Calculations on the 96 O atoms in amorphous InGaZnO4 of low density (5.53 g/cm³) (defect-free, quenched sample 5) with r2SCAN (remark: not checked against measurements; a learned potential made the glass) yield a mean initial-state O 1s binding-energy shift (of the 4 bonded to 1 In, 1 Ga and 2 Zn, relative to the mean of all) of 0.19 eV and a mean initial-state O 1s binding-energy shift (of the 3 bonded to 1 In and 3 Zn, relative to the mean of all) of 0.11 eV.